With HSE06@PBE, we obtain for the (0001) surface plane of low quartz (SiO₂) (5.5 Å thick) a calculated bandgap energy of 5.40 eV. Experiment gives bulk SiO2 (quartz, P3121) a band gap of 9.0 eV (approximate). Calculations on a nanosheet of Sb₂S₃ with PBE0@PBE yield an E_vac − E_CBM of 4.72 eV. Calculations on CdCuGeO₄ (#26) with MACE-MPA-0 (machine-learned potential) yield an E_f of -1.24 eV atom⁻¹. With DFT-PBE, we obtain for a neutral Cu interstitial in YNbO4 (P21) (24-atom cell) a total spin moment ms of the cell of 1 μ_B and a maximum site-projected spin moment of 0.307 μ_B. With MACE-MPA-0+D3(BJ) (machine-learned potential), we obtain for the point defect V(Ga) (q = 0) (site 3 of 4) in gallium aluminum nitride (Ga₂AlN₃) (#156) (36-atom supercell, elemental reference states) a defect formation enthalpy ΔHf of 7.04 eV. Calculations on the (100) surface plane of tantalum tungsten silicide (TaWSi₄) (#65) (9.1 Å thick) with DFT-PBE yield a DOS within ~0.2 eV of EF of 0.516 states/eV per atom. With DFT-PBEsol, we obtain for the point defect Fᵢ (q = 0) in α-BiFeO₃ (30-atom supercell, elemental reference states) a defect formation enthalpy ΔHf of -0.54 eV. Calculations on hexagonal CdS(112̄0) surface (4.1 Å thick) with DFT-PBEsol yield an average nearest-neighbor distance of 2.449 angstrom, a vertical distance between the film's topmost and bottommost nuclei of 2.420 angstrom and a minimum interatomic distance of 2.449 angstrom.